Calculated properties

Crystal	Symmetry	System	Theory	Remark	Monte Carlo electron mobility along the field at 408 K [cm² V⁻¹ s⁻¹]
MoSrBa₂O₆	#14	bands: hse06, direction: fastest, kelvin: 408, field: 100, length: 50	ensemble Monte Carlo (on r2SCAN's valleys corrected by HSE06)	with couplings borrowed from higher states	18